| compound | space group | system | functional | result |
|---|---|---|---|---|
| Ba7YF17 | F-43m | - | r2SCAN meta-GGA | rigidity modulus 26 GPa; Young's modulus 70 GPa |
| B3ON2F | P21 | - | r2SCAN meta-GGA | ε∞ (r2SCAN) 2.77 |
| Li3Hf9N11 | P2/m | - | r2SCAN meta-GGA | formation energy from the elements -1.76 eV per atom |
| Ca3Al22N24 | P-3m1 | neutral nitrogen monovacancy, N-rich | r2SCAN meta-GGA | energy of formation 4.46 eV |
| Cs3InO3 | P21/c | - | HSE06 hybrid DFT | net magnetic moment μ 0.00 μB per atom |
| BaGeSi3O9 | P-6c2 | - | r2SCAN meta-GGA | formation energy from the elements -2.87 eV per atom |
| Cu2RhGeSe4(001) slab | I-42m | - | r2SCAN meta-GGA | hydrogen adsorption energy calculated with the r²SCAN functional -0.24 eV |
| Na2Cu(SO4)2 | P-1 | - | r2SCAN+U+rVV10 | E_hull (compound itself excluded from the hull) 15 meV atom⁻¹ |
| Zr4WMoC2N2 | Pmma | - | r2SCAN meta-GGA | volumetric mass density 8.67 g/cm^3; E_hull (compound itself excluded from the hull) 23 meV atom⁻¹; E_coh 7.32 eV per atom; electronic DOS g(EF) 0.27 per eV per atom |
| Co8ZnAl7 | Pm-3m | - | r2SCAN meta-GGA | largest atom-resolved magnetic moment 0.60 μB; saturation magnetization 0.00 T; Fermi-level spin polarization magnitude 0.00 %; min(E_non-FM) − EFM -8 meV per magnetic atom |
| Be2SiCN4 | I-4 | - | HSE06 hybrid DFT | formation energy from the elements -0.80 eV per atom |
| K2Sn2O3 | Pmmn | - | r2SCAN+rVV10 | formation energy from the elements -1.63 eV per atom |